Simulation summary

[r²SCAN ΔSCF on r²SCAN+rVV10 geometries] bare (010) surface of NiSi (space group Pnma, b < a and b < c), Pt atom (in C2H6Pt; bonded to 2 C, and to 2 Si and 2 Ni of the surface) of reacted Pt(MeCp)Me3 (split into C2H6Pt (on Ni and Si), C6H7 (on Ni and Si) and CH3 (on Si)), surface concentration Γ = 0.89 nm⁻² (remark: not checked against measurements; the thin slab distorts; the surface is metastable, as it has a lower form; other products may be lower; less sure for a transition metal in a compound): core-level Pt 4f7/2 binding-energy shift (relative to Pt bonded to 8 C in gaseous Pt(MeCp)Me3, after adding the adsorbate-free surface's work function) = -2.06 eV, initial-state part of the Pt 4f7/2 shift (relative to Pt bonded to 8 C in gaseous Pt(MeCp)Me3, after adding the adsorbate-free surface's work function) = 0.55 eV, final-state (screening) part of the Pt 4f7/2 shift (relative to Pt bonded to 8 C in gaseous Pt(MeCp)Me3, after adding the adsorbate-free surface's work function) = -2.61 eV